Relaxed structures from a DFT study of the aqueous cleavage of the Mo-O bond of MoO2(OH)-OMoO2OH (a cluster model of MoO3) by HF2⁻; 1 further explicit water

They can include metastable forms and fragments. Learned potentials proposed many of the starting structures.

The reactants' complex (2 F, 5 H, 2 Mo and 8 O atoms, charge -1, singlet), relaxed in B3LYP-D4 in a continuum of water:
17
pbc="F F F"
O -2.131 -1.189 1.239
Mo -0.573 -1.528 1.836
O 0.355 -2.575 0.622
O -0.715 -2.385 3.303
O 0.324 0.081 2.141
Mo 0.85 1.629 1.152
O 1.681 2.726 2.182
O 1.891 1.145 -0.146
O -0.576 2.409 0.479
F -1.585 1.849 -1.662
F -0.005 -2.115 -1.9
O 0.494 0.166 -2.285
H 0.205 -2.437 -0.362
H -1.189 2.1 -0.77
H 0.21 -1.074 -2.075
H 1.082 0.487 -1.554
H -0.318 0.714 -2.197

The products' complex (2 F, 5 H, 2 Mo and 8 O atoms, charge -1, singlet), relaxed in B3LYP-D4 in a continuum of water:
17
pbc="F F F"
O -2.084 -1.335 0.976
Mo -2.005 -1.196 -0.762
O -0.55 -2.212 -1.433
O -3.46 -1.801 -1.469
O -1.779 0.493 -1.173
Mo 2.133 0.708 -0.592
O 1.645 1.201 -2.133
O 1.727 -0.928 -0.395
O 0.3 1.414 0.157
F 2.686 1.799 0.891
F 4.003 0.55 -0.911
O -0.449 0.342 2.386
H -1.091 -0.291 1.976
H -0.489 1.157 -0.413
H 0.059 1.077 1.089
H 0.336 -1.896 -1.146
H -0.982 0.919 2.954

An intermediate (2 F, 5 H, 2 Mo and 8 O atoms, charge -1, singlet), relaxed in B3LYP-D4 in a continuum of water:
17
pbc="F F F"
O 1.496 -1.405 -3.154
Mo 0.482 -0.878 -1.881
O -0.418 -2.345 -1.187
O -0.644 0.275 -2.484
O 1.443 -0.074 -0.554
Mo 1.373 1.326 0.849
O 1.722 2.606 -0.227
O 2.857 0.984 1.599
O -0.876 1.701 0.024
F 0.604 2.429 2.228
F 0.231 -0.084 1.787
O -1.759 -1.616 0.914
H -1.049 -1.06 1.319
H -1.534 1.172 0.503
H -0.973 1.429 -0.911
H -1.016 -2.142 -0.385
H -1.939 -2.318 1.558

An intermediate (2 F, 5 H, 2 Mo and 8 O atoms, charge -1, singlet), relaxed in B3LYP-D4 in a continuum of water:
17
pbc="F F F"
O 0.012 1.419 2.324
Mo -1.304 0.935 1.305
O -1.639 -0.779 1.559
O -2.706 1.857 1.699
O -0.816 1.239 -0.492
Mo -0.521 0.511 -2.215
O -0.788 1.9 -3.156
O -1.888 -0.483 -2.362
O 1.341 0.024 -1.25
F 0.1 -2.442 1.898
F 0.555 -0.422 -3.535
O 1.918 -0.403 1.225
H -0.644 -1.772 1.769
H 1.943 -0.548 -1.753
H 1.517 -0.117 -0.251
H 1.442 -1.218 1.483
H 1.478 0.299 1.749

An intermediate (2 F, 5 H, 2 Mo and 8 O atoms, charge -1, singlet), relaxed in B3LYP-D4 in a continuum of water:
17
pbc="F F F"
O 2.629 0.662 -2.613
Mo 1.605 -0.167 -1.502
O 0.959 -1.626 -2.266
O 2.509 -0.583 -0.078
O 0.187 0.925 -0.946
Mo -0.945 1.48 0.484
O -2.445 1.53 -0.313
O -0.491 3.113 0.622
O 0.937 0.876 1.759
F -1.123 -2.548 -1.434
F -1.604 1.232 2.277
O -1.164 -0.849 0.724
H -0.245 -2.207 -1.805
H 1.593 0.312 1.29
H 0.71 0.397 2.572
H -1.217 -1.422 -0.073
H -1.895 -1.123 1.301

The products' complex (2 F, 5 H, 2 Mo and 8 O atoms, charge -1, singlet), relaxed in B3LYP-D4 in a continuum of water:
17
pbc="F F F"
O 2.618 -1.325 1.463
Mo 2.125 -1.327 -0.376
O 0.604 -2.171 -0.551
O 1.917 0.314 -0.935
O 3.332 -2.1 -1.332
Mo -1.943 0.936 0.78
O -3.124 0.049 1.614
O -1.871 2.419 1.6
O -1.601 -0.731 -0.725
F -0.406 0.08 1.522
F -3.001 1.489 -0.712
O -0.29 1.773 -0.625
H -1.676 -0.478 -1.659
H -0.77 -1.288 -0.651
H 0.537 1.226 -0.742
H 3.538 -1.526 1.706
H 0.011 2.661 -0.376

The products' complex (2 F, 5 H, 2 Mo and 8 O atoms, charge -1, singlet), relaxed in B3LYP-D4 in a continuum of water:
17
pbc="F F F"
O 2.064 -1.172 -0.075
Mo 2.493 0.351 0.664
O 4.058 0.244 1.382
O 1.297 0.727 1.88
O 2.543 1.723 -0.656
Mo -1.939 0.214 -0.87
O -2.923 1.55 -0.525
O -2.218 -0.082 -2.515
O -1.257 0.199 1.338
F -3.014 -1.174 -0.124
F -0.253 1.111 -1.002
O -0.465 -1.566 -0.843
H 0.475 -1.42 -0.537
H -0.3 0.395 1.546
H 1.695 1.868 -1.116
H -1.471 -0.617 1.819
H -0.782 -2.35 -0.368

An intermediate (2 F, 5 H, 2 Mo and 8 O atoms, charge -1, singlet), relaxed in B3LYP-D4 in a continuum of water:
17
pbc="F F F"
O 2.848 2.193 1.16
Mo 1.309 1.533 0.744
O 0.224 1.71 2.095
O 0.651 2.361 -0.629
O 1.442 -0.349 0.252
Mo 0.206 -1.713 -1.233
O -0.84 -2.514 -2.298
O 1.512 -2.782 -1.055
O -1.162 0.088 -1.065
F -0.711 -2.08 0.399
F 0.984 -0.477 -2.46
O -2.252 0.708 1.277
H 2.079 -0.887 0.754
H -0.729 0.937 -1.282
H -1.615 0.252 -0.183
H -2.499 -0.057 1.819
H -1.445 1.077 1.705
